DFT results

crystal	theory	remark	maximum possible log10 k∞ at 200 °C, k∞ in s⁻¹	maximum possible log10 k∞ at 300 °C, k∞ in s⁻¹	maximum possible log10 k∞ at 400 °C, k∞ in s⁻¹
gas-phase reaction ScCp2(SiH3) → ScCp2 + SiH3	a collision-limit estimate on ωB97M-V//PBE0-D3(BJ)	not checked against measurements	-8.7	-4.1	-0.9